DFT results

RPBE gives the (02-21) surface of In6Sn7 (R-3m) an E_vac − E_F of 3.86 eV. DFT-PBEsol predicts that a (101) slab of VNb2C2 (C2/m, monoclinic) has an E_vac − E_F of 3.72 eV. DFT (r2SCAN) gives a (411) slab of LaCa8 (I4/mmm, tetragonal) an E_vac − E_F of 2.91 eV. DFT (r2SCAN) predicts that the (10-10) surface of Zr6FeBi2 (P-62m) has an E_vac − E_F of 3.71 eV.